Computed values

amorphous Ta3N5, reaction Ta-N + HBr → Ta-Br + H-N of one molecule with one Ta-N bond, at one 2.06 Å bond picked for a low transition state, with the attacked Ta bonded to 6 N, and the leaving N to 3 Ta at angles of 103° and 119° to the bond by r2SCAN+rVV10 (remark: this method missed its lab check on reaction energies; a learned potential made the glass; other bonds change too; the search is unsure in glasses with a metal; the molecule falls apart with no barrier; the attacked bond doesn't fully break) -> product-state energy with the free molecule plus empty glass as the zero of energy (negative = more stable) -0.11 eV
splitting of Co(PF3)3* into Co(PF3)2* + PF3* on the mixed cobalt/silicon-terminated CoSi2(110) surface by RPBE//rev-vdW-DF2 -> forward barrier Ea,fwd, referenced to the adsorbed reactant 0.87 eV
ordered Hf0.5Zr0.5O2 in Pc, #7, pair made of an Al-on-Hf substitution and a Ta-on-Hf substitution, polar orthorhombic phase, Hf and Zr in alternate (001) planes, charge +1, spin 1/2, about C1 symmetry, nucleus: Al with 6 O at 1.91 to 1.98 Å, part of the defect, 1.95 Å from the atom with the most spin by PBEsol on HSE06 geometries (remark: the isotropic part lacks core polarization) -> isotropic component of the aluminum-27 hyperfine interaction -22.9 MHz, axial part b of the aluminum-27 hyperfine interaction (A∥ = A_iso + 2b) 0.69 MHz
single He atom inserted into amorphous WSi2, in one cell, at the most stable site, with nearby atoms Si 2.50, Si 2.50, Si 2.58, Si 2.59, Si 2.61, Si 2.62, Si 2.62, W 2.94, W 2.95, W 3.32, W 3.32, W 3.52 Å away, without zero-point energy by PBEsol on rescaled r2SCAN geometries (remark: not checked against measurements; a learned potential made the glass) -> lowest solution energy per atom vs. He gas 1.18 eV